Computed values

According to r2SCAN meta-GGA, Co substituting for Ni (site 2 of 3) in Fe3Pt2Ni5 in P4/mmm (20% Co) has a density of states within about 0.4 eV of the Fermi level of 0.892 states/eV per atom, a spin polarisation near the Fermi level of -60.87 %, a net spin moment of the cell of 13.98 μB and a largest spin moment on one atom of 3.005 μB.
According to DFT (PBEsol), substitutional Au on the Ge site in NbGe2 in P3_212 (1 in 18) has a density of states within about 0.4 eV of the Fermi level of 0.346 states/eV per atom.
According to WC, Ti8MoSi3C3 in Cmcm (far pair) has a density of states within about 0.4 eV of the Fermi level of 0.577 states/eV per atom.
According to r2SCAN meta-GGA, Mn2Pt10AsP in I4/mmm has a density of states within about 0.4 eV of the Fermi level of 0.429 states/eV per atom, a spin polarisation near the Fermi level of 22.02 %, a shear modulus (Hill average) of 75.96 GPa, a Young's modulus (Hill average) of 204.3 GPa, a highest zone-centre vibration of the computed cell of 303.5 cm⁻¹ and a largest spin moment on one atom of 4.283 μB.
At the r2SCAN meta-GGA level, V4AlSe8 in F-43m shows a density of states within about 0.4 eV of the Fermi level of 0.387 states/eV per atom, a spin polarisation near the Fermi level of 17.20 % and a largest spin moment on one atom of 1.358 μB.
At the r2SCAN+SOC level, the neutral Ti self-interstitial in RbTi5Se8 in C2/m (28-atom cell) shows a density of states within about 0.4 eV of the Fermi level of 0.682 states/eV per atom.
At the r2SCAN meta-GGA level, a neutral Se-site vacancy in PtBi2Se in R-3m (28-atom cell) shows a density of states within about 0.4 eV of the Fermi level of 0.476 states/eV per atom.
According to mBEEF, Ta2CrFeRu2 in C2/m (remark: doubtful: the run may have ended in a false, metastable or unconverged electronic or spin state) has a density of states within about 0.4 eV of the Fermi level of 0.911 states/eV per atom, a spin polarisation near the Fermi level of -7.88 % and a largest spin moment on one atom of 2.219 μB.
At the DFT (PBEsol) level, a neutral Y-site vacancy in YRu2Zn2C in P4/mmm (24-atom cell) shows a density of states within about 0.4 eV of the Fermi level of 0.510 states/eV per atom.
At the r2SCAN meta-GGA level, Au substituting for Ir (site 2 of 3) in Y2FeIr4P3 in C222 (1 in 12) shows a density of states within about 0.4 eV of the Fermi level of 0.333 states/eV per atom, a spin polarisation near the Fermi level of 4.34 %, a net spin moment of the cell of 8.092 μB and a largest spin moment on one atom of 2.821 μB.
According to r2SCAN meta-GGA, LaGe in Pnma has a density of states within about 0.4 eV of the Fermi level of 0.739 states/eV per atom.
At the HSE06 hybrid DFT level, LaNiSb2 in P4/nmm shows a density of states within about 0.4 eV of the Fermi level of 0.425 states/eV per atom.
According to r2SCAN meta-GGA, Sc3Pd2In4 in P-6 has a density of states within about 0.4 eV of the Fermi level of 0.388 states/eV per atom.
According to HSE06 hybrid DFT, Ag substituting for Mg in MgV2O4 in I41/amd (1 in 4) (remark: not the ground state) has a density of states within about 0.4 eV of the Fermi level of 0.068 states/eV per atom, a spin polarisation near the Fermi level of 100 %, a net spin moment of the cell of 15 μB and a largest spin moment on one atom of 1.659 μB.
According to DFT (PBEsol), a neutral Mn-on-Fe antisite in CuMnFe4O8 in F-43m (28-atom cell) has a density of states within about 0.4 eV of the Fermi level of 0.719 states/eV per atom, a spin polarisation near the Fermi level of -72.38 %, a net spin moment of the cell of 21 μB and a largest spin moment on one atom of 3.603 μB.
At the r2SCAN+SOC level, SrCa2MgAu4 in R-3m shows a density of states within about 0.4 eV of the Fermi level of 0.465 states/eV per atom.
At the r2SCAN+SOC level, substitutional Pd on the Ir site in D019 WIr3 (1 in 18) shows a density of states within about 0.4 eV of the Fermi level of 0.583 states/eV per atom.
According to DFT (PBEsol), Br substituting for C in Ti2GaC MAX phase in P63/mmc (1 in 8) has a density of states within about 0.4 eV of the Fermi level of 0.442 states/eV per atom.
According to DFT (PBEsol), a neutral Y-site vacancy in Mg3Y3IrCuZn in P3 (27-atom cell) has a density of states within about 0.4 eV of the Fermi level of 0.739 states/eV per atom.
According to vdW-DF-cx, a neutral H interstitial in BaCo2Ga9 in P6/mmm (24-atom cell) has a density of states within about 0.4 eV of the Fermi level of 0.224 states/eV per atom.
According to r2SCAN+rVV10, substitutional Pb on the Ga site in Mn2Fe4Ga2C in P4/mmm (25% Pb) has a density of states within about 0.4 eV of the Fermi level of 0.560 states/eV per atom, a spin polarisation near the Fermi level of -36.18 %, a net spin moment of the cell of 33.43 μB and a largest spin moment on one atom of 3.098 μB.
At the r2SCAN+SOC level, Sc substituting for Nb in WC-type NbN in P-6m2 (1 in 18) shows a density of states within about 0.4 eV of the Fermi level of 0.272 states/eV per atom.
At the r2SCAN+D3(BJ)-ATM+SOC level, Sc8Te in P-62m shows a density of states within about 0.4 eV of the Fermi level of 1.036 states/eV per atom.
According to DFT (PBEsol), a neutral Y-site vacancy in Y2TaPd9 in P4/mmm (24-atom cell) has a density of states within about 0.4 eV of the Fermi level of 0.563 states/eV per atom.
At the DFT (PBEsol) level, substitutional Ag on the Cu site (site 2 of 3) in SrCa2Cu9 in C2/m (1 in 27) shows a density of states within about 0.4 eV of the Fermi level of 0.437 states/eV per atom.
According to r2SCAN meta-GGA, Ti6CuZn in P4/mmm has a density of states within about 0.4 eV of the Fermi level of 1.260 states/eV per atom.
According to DFT (PBEsol), a neutral Hf vacancy (14-fold site) in Hf6PtIn2 in P-62m (27-atom cell) has a density of states within about 0.4 eV of the Fermi level of 0.963 states/eV per atom.
At the HSE06 hybrid DFT level, substitutional C on the B site in Pd7B3 in P6_3mc (1 in 12) shows a density of states within about 0.4 eV of the Fermi level of 0.264 states/eV per atom.
According to DFT-LDA, rock-salt ZrN in Fm-3m has a density of states within about 0.4 eV of the Fermi level of 0.316 states/eV per atom.
According to r2SCAN meta-GGA, substitutional Ti on the Co site in L12 CoPt3 (11.1% Ti) has a density of states within about 0.4 eV of the Fermi level of 0.781 states/eV per atom, a spin polarisation near the Fermi level of -14.57 %, a net spin moment of the cell of 23.75 μB and a largest spin moment on one atom of 2.240 μB.
According to DFT (PBEsol), substitutional Cl on the S site in Sc4SbS2 in P2_1/m (1 in 8) has a density of states within about 0.4 eV of the Fermi level of 0.591 states/eV per atom.
According to HISS, MnPdP in P-62m has a density of states within about 0.4 eV of the Fermi level of 0.273 states/eV per atom, a spin polarisation near the Fermi level of 3.71 % and a largest spin moment on one atom of 3.592 μB.